Simulation summary

orthorhombic In3BP4 (Pmm2, No. 25), on the lattice of Ga3BP4; PBEsol+D3(BJ); near-Fermi-level density of states (DOS, window half-width ≈ 0.2 eV) 0.040 states/eV per atom